Computed values

compound, space group, case, functional, remark, result
Y4SiSeS2, P2/m, "hafnium substitutional on yttrium (next to 3 S, 1 Se and 2 Si), substitution level 1/16", r2SCAN+SOC, -, electronic DOS in a window of about ±0.4 eV centered on the Fermi energy 0.333 states/eV per atom
Ni4Au2Cu3, C2/m, -, DFT (r2SCAN), -, electronic DOS in a window of about ±0.4 eV centered on the Fermi energy 0.947 states/eV per atom; spin polarization near the Fermi level -50.59 %; maximum local spin moment 0.454 Bohr magnetons
VNiP, P-62m, "neutral nickel vacancy, 27-atom host supercell", hybrid DFT (HSE06), -, electronic DOS in a window of about ±0.4 eV centered on the Fermi energy 0.505 states/eV per atom
YScPd4Cu2, Cmmm, -, DFT (LDA), -, electronic DOS in a window of about ±0.4 eV centered on the Fermi energy 0.322 states/eV per atom
Y8PSe4S3, R-3m, "neutral interstitial selenium, 32-atom host supercell", DFT (r2SCAN), -, electronic DOS in a window of about ±0.4 eV centered on the Fermi energy 0.346 states/eV per atom
Co5NiAg2, Cm, -, hybrid DFT (HSE06), "doubtful: the cells may be in different spin or electronic states, so their differences needn't come from the stated change", electronic DOS in a window of about ±0.4 eV centered on the Fermi energy 0.321 states/eV per atom; spin polarization near the Fermi level -37.46 %; maximum local spin moment 2.132 Bohr magnetons
Ta2Mn2NbNi, C2/m, -, HSE12, -, "electronic DOS in a window of about ±0.4 eV centered on the Fermi energy 0.514 states/eV per atom; E_mix (ref. Ta2Nb3Ni and Ta2Mn3Ni, both R-3m) -5.859 meV/atom"
CaPt7Bi2P2, I4/mmm, -, hybrid DFT (HSE06), -, electronic DOS in a window of about ±0.4 eV centered on the Fermi energy 0.289 states/eV per atom